Simulation summary

CuPt-ordered In0.5Ga0.5As; r2SCAN+rVV10; size of the Ga NMR quadrupolar coupling CQ: 4.93 MHz; highest NQR transition frequency for Ga: 2.47 MHz
Ta3V3C (Fd-3m); r2SCAN; Ta–C nearest-neighbor distance: 2.20 Å; minimum V–V interatomic distance: 2.51 Å